First-principles data

* Al$_3$LaO$_6$ (space group P3m1, no. 156): DFT (r2SCAN) (remark: doubtful) hole mass (harmonic mean over directions) 1.567 m_e
* ordered Hg$_{0.5}$Zn$_{0.5}$S$_{0.5}$Te$_{0.5}$ (space group R3m, no. 160): DFT (LDA) bulk modulus 73 GPa
* HgS (space group P63mc), +2.25% biaxial strain in the (0001) plane: Stillinger-Weber (force field) lowest optical phonon at the zone centre (negative if imaginary) 38.04 cm⁻¹
* Mo2S3Se (space group P-3m1): DFT (LDA) hole mass (harmonic mean over directions) 0.850 m_e
* Fe$_2$PdPt (space group P4/mmm, no. 123), spin-restricted: DFT (r2SCAN) density of states within about 0.4 eV of the Fermi level 2.067 states/eV per atom
* ScInN2 (space group Cm): PET-OMAD-S (machine-learned potential) formation energy -0.92 eV per atom
* Ga$_2$Nb (space group P6/mmm, no. 191): DFT (LDA) lowest optical phonon at the zone centre (negative if imaginary) 83.17 cm⁻¹
* Cd$_2$Co$_3$N$_2$Ni$_3$ (space group Pmmm, no. 47): DFT (r2SCAN) (remark: doubtful: it includes the strain energy of another functional's geometry) formation energy -0.01 eV per atom
* AlBN$_{10}$Sc$_8$ (space group R-3m, no. 166): hybrid DFT (HSE06) theoretical band gap 0.91 eV
* Y2Re2AlSb (space group Amm2): SevenNet-l3i5 (machine-learned potential) volume 21.3 Å³ per atom
* GeHfO$_8$Zr$_2$ (space group P1, no. 1): DFT-PBE volume 11.5 Å³ per atom
* PdNiSi2 (space group P4mm), at 4.5 GPa: DFT-PBEsol density of states within about 0.2 eV of the Fermi level 0.277 states/eV per atom, mean Fermi velocity 6.424 10⁵ m/s
* TaZr$_2$ (space group P3m1, no. 156): DFT-PBEsol volume 20.3 Å³ per atom
* InGaAsSb (space group P3m1): PET-OMat-S (machine-learned potential) (remark: without LO-TO splitting) highest zone-center phonon 203 cm⁻¹
* CuAu-ordered GaP$_{0.5}$As$_{0.5}$, ε$_{biax}$ = -1% in the (001) plane: HSE06@PBE theoretical smallest direct gap 1.983 eV; vs measured: GaP0.5As0.5 (alloy, F-43m): smallest direct gap = 2.04 eV (polycrystal, 1e+17 carriers per cm³, 300 K, electroreflectance)
* S$_4$SnSr$_2$ (space group Ama2, no. 40): GLLB-SC (remark: doubtful) hole mass (harmonic mean over directions) 0.921 m_e